| formula | symmetry | system | theory | WF [eV] |
|---|---|---|---|---|
| Mg₂LaZn₄ (100) surface | I4/mmm | slab thickness = 6.9 Å | HISS+SOC | 4.1 |